a-Ga-Zn-O (cation ratio Ga:Zn = 5:1), O atom (bonded to 3 Ga; 2.68 Å from the defect) at an O vacancy holding one H (charge -1; as H on metal; the missing O was bonded to 3 Ga; nearest metals Ga at 1.6 Å, Ga at 1.7 Å, Ga at 2.2 Å, Ga at 3.2 Å and Ga at 3.3 Å); DFT-r2SCAN (remark: not checked against measurements; a learned potential made the glass; metals trap two of the electrons; without the cell's charged background, about 0.2 eV higher per unit of positive charge; with the core hole its sign may differ); initial-state O 1s binding-energy shift (relative to its element's mean in the defect-free film): -0.01 eV; initial-state O 1s binding-energy shift (relative to the same atom without the defect): -0.08 eV
a-In-Ga-O (cation ratio In:Ga = 1:1), O atom (bonded to 3 In; 3.13 Å from the defect) at an O vacancy (charge 0; the missing O was bonded to 2 In and 2 Ga; nearest metals In at 2.0 Å, Ga at 2.0 Å, Ga at 2.4 Å, In at 2.9 Å and In at 3.4 Å); DFT-r2SCAN (remark: not checked against measurements; a learned potential made the glass; with the core hole its sign may differ); initial-state O 1s binding-energy shift (relative to its element's mean in the defect-free film): -0.31 eV; initial-state O 1s binding-energy shift (relative to the same atom without the defect): -0.12 eV
amorphous Ga-Zn oxide (Ga:Zn = 1:1), O atom (bonded to 2 Ga and 1 Zn; 3.13 Å from the defect) at an O vacancy with one H 2.2 Å away (charge -1; as H on metal; the missing O was bonded to 1 Ga and 3 Zn; the metals nearest to the vacant site are Zn at 1.5 Å, Zn at 1.9 Å, Zn at 2.1 Å, Ga at 2.3 Å and Ga at 3.4 Å); DFT-r2SCAN (remark: not checked against measurements; a learned potential made the glass; the structure isn't a minimum in HSE06; metals trap two of the electrons; without the cell's charged background, about 0.2 eV higher per unit of positive charge; with the core hole its sign may differ); initial-state O 1s binding-energy shift (relative to its element's mean in the defect-free film): -0.59 eV; initial-state O 1s binding-energy shift (relative to the same atom without the defect): -0.12 eV
a-Ga2O3, O atom (bonded to 3 Ga; 2.90 Å from the defect) at an O vacancy holding one H (charge -1; as H on metal; the missing O was bonded to 3 Ga; nearest metals Ga at 1.7 Å, Ga at 1.9 Å, Ga at 2.1 Å, Ga at 3.1 Å and Ga at 3.3 Å); DFT-r2SCAN (remark: not checked against measurements; a learned potential made the glass; metals trap two of the electrons; includes a lasting rearrangement of the glass; without the cell's charged background, about 0.2 eV higher per unit of positive charge; with the core hole its sign may differ); initial-state O 1s binding-energy shift (relative to its element's mean in the defect-free film): -0.60 eV; initial-state O 1s binding-energy shift (relative to the same atom without the defect): 0.01 eV
amorphous In-Ga-Zn-O (In:Ga:Zn = 3:2:1), O atom (bonded to 2 In and 1 Ga; to 2 In and 2 Ga without the defect; 1.77 Å from the defect) at an O vacancy (charge +2; the missing O was bonded to 1 In and 2 Ga; nearest metals In at 1.9 Å, Ga at 2.2 Å, Ga at 2.7 Å, Ga at 3.4 Å and Ga at 3.5 Å); DFT-r2SCAN (remark: not checked against measurements; a learned potential made the glass; includes a lasting rearrangement of the glass; without the cell's charged background, about 0.2 eV higher per unit of positive charge; with the core hole its sign may differ); initial-state O 1s binding-energy shift (relative to its element's mean in the defect-free film): 0.15 eV; initial-state O 1s binding-energy shift (relative to the same atom without the defect): 0.27 eV
a-In-Zn-O (cation ratio In:Zn = 5:1), O atom (bonded to 2 In and 1 Zn; 3.63 Å from the defect) at an O vacancy holding one H (charge +1; as H on metal; the missing O was bonded to 4 In; nearest metals In at 2.0 Å, In at 2.4 Å, In at 2.5 Å, In at 2.7 Å and Zn at 3.1 Å); DFT-r2SCAN (remark: not checked against measurements; a learned potential made the glass; without the cell's charged background, about 0.2 eV higher per unit of positive charge; with the core hole its sign may differ); initial-state O 1s binding-energy shift (relative to its element's mean in the defect-free film): 0.35 eV; initial-state O 1s binding-energy shift (relative to the same atom without the defect): -0.04 eV
amorphous In-Ga-Zn oxide (In:Ga:Zn = 2:3:1), O atom (bonded to 1 In and 2 Ga; 3.80 Å from the defect) at an O vacancy (charge +2; the missing O was bonded to 1 In, 1 Ga and 1 Zn; nearest metals Zn at 1.7 Å, Ga at 1.9 Å, In at 2.3 Å, Ga at 3.5 Å and Ga at 3.8 Å); DFT-r2SCAN (remark: not checked against measurements; a learned potential made the glass; without the cell's charged background, about 0.2 eV higher per unit of positive charge; with the core hole its sign may differ); initial-state O 1s binding-energy shift (relative to its element's mean in the defect-free film): 0.21 eV; initial-state O 1s binding-energy shift (relative to the same atom without the defect): -0.04 eV
low-density amorphous structure of InGaZnO4 at 5.24 grams per cubic centimetre, O atom (bonded to 2 In and 1 Zn; 3.61 Å from the defect) at an O vacancy with one H 2.8 Å away (charge -1; as H on metal; the missing O was bonded to 2 Ga and 2 Zn; the metals nearest to the vacant site are Ga at 1.5 Å, Ga at 1.6 Å, Zn at 2.5 Å, Zn at 2.8 Å and Ga at 3.6 Å); DFT-r2SCAN (remark: not checked against measurements; a learned potential made the glass; metals trap two of the electrons, and in HSE06 such forms are almost never as stable as charge +1; without the cell's charged background, about 0.2 eV higher per unit of positive charge; with the core hole its sign may differ); initial-state O 1s binding-energy shift (relative to its element's mean in the defect-free film): -0.64 eV; initial-state O 1s binding-energy shift (relative to the same atom without the defect): -0.15 eV
a-In-Ga-O (cation ratio In:Ga = 1:2), O atom (bonded to 3 Ga; 2.72 Å from the defect) at an O vacancy holding two H (charge +2; as one H on metal and a hydroxyl; the missing O was bonded to 3 Ga; nearest metals Ga at 2.0 Å, Ga at 2.1 Å, Ga at 2.3 Å, Ga at 2.8 Å and Ga at 3.1 Å); DFT-r2SCAN (remark: not checked against measurements; a learned potential made the glass; without the cell's charged background, about 0.2 eV higher per unit of positive charge; with the core hole its sign may differ); initial-state O 1s binding-energy shift (relative to its element's mean in the defect-free film): 0.31 eV; initial-state O 1s binding-energy shift (relative to the same atom without the defect): 0.21 eV
amorphous Ga-Zn oxide (Ga:Zn = 1:2), O atom (bonded to 4 Zn; 3.17 Å from the defect) at an O vacancy holding two H (charge 0; as two H on metals; the missing O was bonded to 1 Ga and 3 Zn; nearest metals Ga at 1.7 Å, Zn at 2.2 Å, Zn at 2.4 Å, Zn at 2.5 Å and Zn at 3.3 Å); DFT-r2SCAN (remark: not checked against measurements; a learned potential made the glass; includes a lasting rearrangement of the glass; with the core hole its sign may differ); initial-state O 1s binding-energy shift (relative to its element's mean in the defect-free film): 0.00 eV; initial-state O 1s binding-energy shift (relative to the same atom without the defect): 0.30 eV
a-Ga-Zn-O (cation ratio Ga:Zn = 1:5), O atom (bonded to 3 Ga; 2.82 Å from the defect) at an O vacancy holding one H (charge -1; as H on metal; the missing O was bonded to 2 Ga and 1 Zn; nearest metals Ga at 1.6 Å, Zn at 2.0 Å, Ga at 2.9 Å, Zn at 3.0 Å and Zn at 3.3 Å); DFT-r2SCAN (remark: not checked against measurements; a learned potential made the glass; metals trap two of the electrons, and in HSE06 such forms are almost never as stable as charge +1; without the cell's charged background, about 0.2 eV higher per unit of positive charge; with the core hole its sign may differ); initial-state O 1s binding-energy shift (relative to its element's mean in the defect-free film): 0.46 eV; initial-state O 1s binding-energy shift (relative to the same atom without the defect): 0.13 eV
amorphous In-Ga-Zn-O (In:Ga:Zn = 5:1:6), O atom (bonded to 3 In and 1 Zn; 3.22 Å from the defect) at an O vacancy holding one H (charge -1; as H on metal; the missing O was bonded to 2 In and 2 Zn; nearest metals Zn at 1.8 Å, In at 1.9 Å, In at 1.9 Å, Zn at 2.5 Å and Zn at 3.1 Å); DFT-r2SCAN (remark: not checked against measurements; a learned potential made the glass; the structure isn't a minimum in HSE06; metals trap two of the electrons, and in HSE06 such forms are almost never as stable as charge +1; without the cell's charged background, about 0.2 eV higher per unit of positive charge; with the core hole its sign may differ); initial-state O 1s binding-energy shift (relative to its element's mean in the defect-free film): -0.10 eV; initial-state O 1s binding-energy shift (relative to the same atom without the defect): -0.35 eV
amorphous In-Ga-Zn-O (In:Ga:Zn = 5:1:3), O atom (bonded to 2 In, 1 Ga and 1 Zn; 3.11 Å from the defect) at an O vacancy (charge +2; the missing O was bonded to 2 In and 1 Ga; nearest metals In at 1.4 Å, In at 2.5 Å, Zn at 2.9 Å, Ga at 3.0 Å and Zn at 3.3 Å); DFT-r2SCAN (remark: not checked against measurements; a learned potential made the glass; includes a lasting rearrangement of the glass; without the cell's charged background, about 0.2 eV higher per unit of positive charge; with the core hole its sign may differ); initial-state O 1s binding-energy shift (relative to its element's mean in the defect-free film): 0.49 eV; initial-state O 1s binding-energy shift (relative to the same atom without the defect): -0.49 eV
amorphous In-Ga-Zn-O (In:Ga:Zn = 1:3:6), O atom (bonded to 1 In and 2 Zn; 3.95 Å from the defect) at two interstitial H from a split H2 (charge 0; as one H on metal and a hydroxyl; the metals nearest to either H are Zn at 1.7 Å, Zn at 1.8 Å, Ga at 2.3 Å, Zn at 2.5 Å and In at 2.7 Å); DFT-r2SCAN (remark: not checked against measurements; a learned potential made the glass; with the core hole its sign may differ); initial-state O 1s binding-energy shift (relative to its element's mean in the defect-free film): -0.06 eV; initial-state O 1s binding-energy shift (relative to the same atom without the defect): 0.10 eV
amorphous In-Ga-Zn-O (In:Ga:Zn = 10:1:1), O atom (bonded to 4 In; 3.88 Å from the defect) at an O vacancy (charge +2; the missing O was bonded to 3 In and 1 Ga; nearest metals Ga at 2.2 Å, In at 2.3 Å, In at 2.8 Å and Ga at 3.9 Å); DFT-r2SCAN (remark: not checked against measurements; a learned potential made the glass; includes a lasting rearrangement of the glass; without the cell's charged background, about 0.2 eV higher per unit of positive charge; with the core hole its sign may differ); initial-state O 1s binding-energy shift (relative to its element's mean in the defect-free film): 0.27 eV; initial-state O 1s binding-energy shift (relative to the same atom without the defect): 0.16 eV
amorphous In-Ga-Zn-O (In:Ga:Zn = 1:3:2), O atom (bonded to 2 Ga and 1 Zn; 3.09 Å from the defect) at an O vacancy (charge 0; the missing O was bonded to 2 Ga and 1 Zn; nearest metals Ga at 1.5 Å, Ga at 1.6 Å, Zn at 1.9 Å, Ga at 3.5 Å and Zn at 3.5 Å); DFT-r2SCAN (remark: not checked against measurements; a learned potential made the glass; with the core hole its sign may differ); initial-state O 1s binding-energy shift (relative to its element's mean in the defect-free film): -0.07 eV; initial-state O 1s binding-energy shift (relative to the same atom without the defect): -0.04 eV